crystal & space group & method & result \\
\hline
EuCO₃ & Pmmn & r2SCAN meta-GGA & volumetric mass density 6.13 g cm⁻³; decomposition energy (negative if stable) 86 meV/atom; cohesive energy per atom 5.97 eV per atom \\
K₂LiMgH₆ & Fm3̄m & r2SCAN meta-GGA & volumetric mass density 1.49 g cm⁻³; decomposition energy (negative if stable) 209 meV/atom; DOS at the Fermi level 0.28 per eV per atom \\